Calculated properties

We ran LAK on F on O's site in a stack of monoclinic ZrO2(010) between TiN(001) electrodes with 5.5 more O per nm² (7.3 Å from the electrode's outer plane at interface 1, in the monoclinic ZrO2, at a site bonded to 3 Zr, 9.2×10¹³ per cm²) (remark: one site in one model; not checked against measurements) and found that its formation energy at the Fermi energy of the electrode, using F2 and O2 molecules as chemical potential references is -0.42 eV.